DFT results

Q: What does HSE give for Ca2SeF2 (P-3m1) (remark: doubtful)?
A: The reciprocal of the direction-averaged inverse hole effective mass is 0.831 m_0.

Q: What does GGA-PBEsol give for tetragonal Al₂NiCu₂ (No. 139)?
A: The ρ is 6.613 g/cm3, the ⟨d_NN⟩ is 2.494 angstrom, the cell length a is 2.942 angstrom, the unit cell dimension c is 13.91 angstrom and the average Ni-site bond length (14 nearest neighbors) is 2.666 angstrom.

Q: What does GGA-PBEsol give for tetragonal RuPtAl₂ (No. 123) (remark: without LO-TO splitting)?
A: The highest phonon wavenumber at q = 0 (without LO–TO splitting) is 340 1/cm.

Task: estimate the PBEsol+D3 result for Cd4Zn4Se7Te (Pmm2) (+1.5% shear strain between [001] and [100]).
Answer: CBM effective mass 0.07 m_0